Simulation summary

Mn3AlC (Pm-3m) | r2SCAN+SOC | magnetocrystalline anisotropy coefficient: -1.41 MJ/m³ | magnetic anisotropy energy (MAE): -0.18 meV per magnetic atom